| crystal | space group | case | theory | remark | result |
|---|---|---|---|---|---|
| one Re atom on free-standing monolayer 1H-MoS2 with Re in place of one Mo | - | at the relaxed adatom position | r2SCAN+rVV10 | - | Bader charge of Re 0.81 e |
| one Re atom on free-standing monolayer 1T-HfSe2 with one Se vacancy in the upper face | - | where it lands from above | r2SCAN+rVV10 | - | Bader charge of Re -0.51 e; Hirshfeld moment of Re 0.69 μB; net spin moment 1 μB; shortest Re-Hf distance 2.50 Å; shortest Re-Se distance 2.61 Å |
| titanium carbosilicide (Ti3SiC2) | P6_3/mmc, hexagonal | Re_i diffusion | r2SCAN | - | Bader charge of Re (in the lowest state) -1.49 e; magnetic moment of Re (in the lowest state) 0 μB; relaxation volume (in the lowest state) 14.4 Å³; shortest Re-Si distance (in the lowest state) 2.33 Å; shortest Re-Ti distance (in the lowest state) 2.55 Å |
| NbN | P-6m2 | interstitial Re | r2SCAN | - | Bader charge of Re -0.01 e; magnetic moment of Re 0 μB; relaxation volume 25.8 Å³; shortest Re-N distance 1.83 Å; shortest Re-Nb distance 2.36 Å |
| tantalum disilicide (TaSi2) | P6_222, hexagonal | Re_i defect | r2SCAN | - | Bader charge of Re -2.53 e; magnetic moment of Re 0 μB; relaxation volume 25.0 Å³; shortest Re-Si distance 2.24 Å; shortest Re-Ta distance 2.72 Å |
| molybdenum monocarbide (MoC) | P-6m2, hexagonal | Re_Mo defect | r2SCAN | - | Bader charge of Re 1.08 e; magnetic moment of Re 0 μB; relaxation volume -1.0 Å³; shortest Re-C distance 2.17 Å; shortest Re-Mo distance 2.82 Å |
| TiTaN2 | I4_1/amd, tetragonal | Re_Ti defect, ordered alloy | r2SCAN | - | Bader charge of Re 1.13 e; magnetic moment of Re 0 μB; relaxation volume 2.9 Å³; shortest Re-N distance 2.15 Å; shortest Re-Ta distance 2.73 Å |
| dipalladium silicide (Pd2Si) | P-62m, hexagonal | Re_Si defect, most favorable crystallographically distinct site | r2SCAN | - | Bader charge of Re 0.15 e; magnetic moment of Re 0.89 μB; relaxation volume 8.9 Å³; shortest Re-Si distance 2.39 Å; shortest Re-Pd distance 2.55 Å |
| single interstitial Re atom in a-Cu50Zr50 | - | largest-void insertion with ionic relaxation, mean of the per-site values | r2SCAN | a learned potential made the glass | Bader charge of Re (at rest) -2.01 e; Bader volume of Re (at rest) 26.1 Å³; magnetic moment of Re (at rest) 0 μB; distance from Re to its nearest atom (at rest) 2.52 Å |